Computed values

Within r²SCAN, for its lowest face, C4 Si1 V6 (space group Cmcm, No. 63) is found to have a surface energy of 1.75 J m-2 and a work function of 4.38 eV.

Within r²SCAN, for its lowest face, Ge1 Si7 Ti4 (space group P-1, No. 2) is found to have a surface energy of 1.57 J m-2 and a work function of 4.48 eV.

Within r²SCAN+U, for its lowest face, B1 Fe3 O6 (space group Pnma, No. 62) is found to have a surface energy of 1.27 J m-2 and an E_vac − E_VBM for this surface of 6.93 eV.

Within r²SCAN, for its lowest face, N8 Sc1 Zr6 (space group Fm-3m, No. 225) is found to have a surface energy of 1.48 J m-2 and a work function of 2.54 eV.

Within r²SCAN, for its lowest face, N3 Sc1 Zr2 (space group Immm, No. 71) is found to have a surface energy of 1.57 J m-2 and a work function of 2.01 eV.

Mg1 N5 Zr4 (space group I4/m, No. 87) was studied in r²SCAN, for its lowest face, where its surface energy equals 1.55 J m-2 and its work function equals 2.06 eV.

Within r²SCAN, for its lowest face, Gd2Ni3 (space group Cmce) is found to have a surface energy of 1.21 J m-2 and a work function of 2.92 eV.

Mn5 O8 (space group C2/m, No. 12) was studied in r²SCAN+U, for its lowest face, where its surface energy equals 0.87 J m-2 and its E_vac − E_VBM for this surface equals 4.75 eV.